DFT results

At the rev-vdW-DF2 level, the band of the bend of OH bonded to two Hf (the highest in wavenumber of 3 such; one mode per cell) at the reacting site after the step N-H* + MoO2Cl2 → N-MoO2Cl* + HCl on aminated monoclinic HfO2(001) with 3.8 bridging NH2 and 3.8 bridging OH per nm² (1.1 nm² surface cell) (remark: such values missed their lab check in r2SCAN+rVV10; the product may have lower forms) shows a harmonic wavenumber of 1241 cm-1. According to DD-PBE0 on HSE06 geometries, the complex formed by interstitial copper and a hafnium-on-silicon substitution in α-quartz SiO2 in P3_221 (charge 0, spin 1/2, about C1 symmetry, nucleus: Si with 4 O at 1.59 to 1.62 Å, 4.72 Å from the atom with the most spin) (remark: this charge is never the stable one) has a net spin on the atom (in its Voronoi cell) of 0.001 electrons.